Simulation summary

- C1 Re2 Si1 Y1 (Pnma): r2SCAN with the coupling to phonons Sommerfeld coefficient γ in r2SCAN 5.08 mJ/(mol K²)